compound & system & method & remark & result \\
\hline
AlP (space group F-43m) doped with C to 1.5×10²¹ cm⁻³ (6.25% substitution of P) & periodic array of neutral dopants, at the undoped r2SCAN lattice, no spin-orbit coupling & TASK on r2SCAN geometries & the same calculation in HSE06 missed its lab check & calculated Δ(E$_C$ − E$_V$) on doping for the host-like band edges -0.028 eV \\
Sb-substituted 2H-WS$_2$ (P63/mmc, 2.08% of S replaced, N_Sb = 7.7×10²⁰ cm⁻³) & bulk layered crystal, periodic array of neutral dopants, at the undoped r2SCAN+rVV10 lattice, no spin-orbit coupling & HSE06 on r2SCAN+rVV10 geometries & this method missed its lab check & calculated Δ(E$_C$ − E$_V$) on doping for the host-like band edges -0.112 eV \\
Hf-substituted 2H-WSe$_2$ (P63/mmc, 4.17% of W replaced, N_Hf = 6.7×10²⁰ cm⁻³) & bulk layered crystal, periodic array of neutral dopants, at the undoped r2SCAN+rVV10 lattice, no spin-orbit coupling & LAK on r2SCAN+rVV10 geometries & the same calculation in HSE06 missed its lab check & calculated Δ(E$_C$ − E$_V$) on doping for the host-like band edges -0.092 eV \\
Ti-substituted 4H-SiC (P63mc, 2.78% of Si atoms replaced, dopant density 1.3×10²¹ cm⁻³) & periodic array of neutral dopants, site beside 4 C (quasi-cubic), at the undoped r2SCAN lattice, site symmetry 3m, no spin-orbit coupling & TASK on r2SCAN geometries & the same calculation in HSE06 missed its lab check; another form is close in energy, and other methods may prefer it; other states lie between the host-like edges & calculated Δ(E$_C$ − E$_V$) on doping for the host-like band edges 0.009 eV \\
bulk ZnTe (F-43m) in which 1.56% of the zinc sites are occupied by indium (impurity density 2.8×10²⁰ cm⁻³) & periodic array of neutral dopants, at the undoped r2SCAN+rVV10 lattice, no spin-orbit coupling & LAK on r2SCAN geometries & not checked against measurements; other states lie between the host-like edges & calculated Δ(E$_C$ − E$_V$) on doping for the host-like band edges -0.021 eV \\
4H-SiC (P63mc) with O on 1.56% of the C sites (7.6×10²⁰ cm⁻³) & periodic array of neutral dopants, site beside 4 Si (quasi-cubic), at the undoped r2SCAN lattice, site symmetry m, no spin-orbit coupling & HSE06 on r2SCAN geometries & not checked against measurements; another form is close in energy, and other methods may prefer it; other states lie between the host-like edges & calculated Δ(E$_C$ − E$_V$) on doping for the host-like band edges 0.063 eV; calculated E$_g$ between filled and empty bands (doped supercell, sampled k-points) 2.022 eV \\
β-Ga$_2$O$_3$ (space group C2/m) doped with 6.3×10²⁰ cm⁻³ Ti substituting for 1.67% of the Ga & periodic array of neutral dopants, site beside 6 O, at the undoped r2SCAN lattice, no spin-orbit coupling & LAK on r2SCAN geometries & the same calculation in HSE06 missed its lab check; dopant states pin the Fermi level, so the carrier count is an estimate & calculated Δ(E$_C$ − E$_V$) on doping for the host-like band edges 0.055 eV \\
InAlP$_2$:Zn (P-4m2, [Zn] = 6.8×10²⁰ cm⁻³, 6.25% of Al sites) & ordered alloy, periodic array of neutral dopants, at the undoped r2SCAN lattice, no spin-orbit coupling & r²SCAN & the same calculation in HSE06 missed its lab check & calculated Δ(E$_C$ − E$_V$) on doping for the host-like band edges -0.015 eV \\